DFT results

According to r2SCAN+rVV10, wurtzite Zn0.67Mg0.33O with In on 4.17% of the cation sites and compensating vacancies on 2.08% of the cation sites (stress-free, one quasi-random Zn29Mg16In2O48 cell) has a mean Born effective charge of O (perpendicular to c) of -1.97 e and a mean Born effective charge of O (along c) of -2.03 e.